Calculated properties

crystal & case & functional & remark & result \\
\hline
Ga/In$_{2}$AsP(001) & - & r²SCAN with HSE06 band edges & this method failed a lab check: a barrier's change between two contacts on one III–V crystal; this method failed a lab check: a barrier's change between two nitrides or other such compounds on Si or Ge & n-type Schottky barrier 0.08 eV; p-type Schottky barrier 0.67 eV \\
Pm$\bar{3}$m ScAl$_{3}$(111)/Fm$\bar{3}$m RbH(100) junction & - & r²SCAN+rVV10 & this method failed a lab check: work of separation & work of separation 0.55 J/m^2 \\
F-43m YNiSb(110) on R-3m KNdTe2(10-14) & - & r²SCAN+rVV10 & - & work of separation 0.90 J/m^2; d$_{min}$ (film–substrate) 2.65 Å; dipole potential step across the interface -0.05 eV \\
Ag(111) bonded to YAlO$_{3}$(100) & - & r²SCAN+rVV10 & - & interfacial distance 2.28 Å \\
aluminum occupying germanium or silicon sites at the interface of silicon grown on (001)-oriented Si$_{0.75}$Ge$_{0.25}$ & 1.66×10¹⁴ per cm² & HSE06 & the alloy is an ordered stand-in & segregation energy E$_{seg}$ from the Si$_{0.75}$Ge$_{0.25}$ interior 0.00 eV; interfacial segregation energy (Si bulk reference) -0.18 eV; energy to move the impurity from the Si$_{0.75}$Ge$_{0.25}$ interior to the silicon interior 0.17 eV \\
amorphous Ho$_{2}$Ti$_{2}$O$_{7}$/4H-SiC stack & - & r2SCAN & a learned potential made the glass & ρ (insulator) 6.080 g/cm3; gate dielectric optical permittivity ε$_{opt}$ 4.228 \\
Pd(111) bonded to YF$_{3}$(010) & - & r²SCAN+rVV10 & this method failed a lab check: a work of adhesion's change between two substrates & work of separation 0.50 J/m^2; metal–substrate work of adhesion W$_{a}$ (not exceeding 2σ_metal) 0.50 J/m^2; equilibrium wetting angle θ$_{eq}$ 137 ° \\
TiB/BP(110) & - & r2SCAN & - & interfacial energy per unit area (γ$_{int}$) 0.64 J/m^2 \\
Cd$_{0.75}$Mg$_{0.25}$S$_{0.6875}$Te$_{0.3125}$–HgZnTe (Hg content 18.75%) heterointerface (substrate: GaSb(001)) & - & HSE06 + spin-orbit coupling & - & conduction band offset ΔE$_{c}$ (positive if lower in the first layer) 0.507 eV; valence band offset ΔE$_{v}$ (positive if lower in the second layer) -0.699 eV; calculated E$_{g}$(first layer) 1.638 eV; calculated E$_{g}$(second layer) 1.446 eV \\
R$\bar{3}$m Bi$_{2}$GeTe$_{4}$(0001)/Fm$\bar{3}$m Ar(111) junction & - & r²SCAN+rVV10 & - & work of separation 0.12 J/m^2; d$_{min}$ (film–substrate) 3.95 Å; dipole potential step across the interface 0.08 eV \\
PtGe$_{2}$/Cd$_{2}$SeTe(110) & - & r2SCAN & - & interfacial energy per unit area (γ$_{int}$) 0.83 J/m^2 \\
Pmn21 Cu2HgSiS4(010) on C2/m As2Te3(001) & - & r²SCAN+rVV10 & - & work of separation 0.30 J/m^2; d$_{min}$ (film–substrate) 2.42 Å; dipole potential step across the interface 0.12 eV \\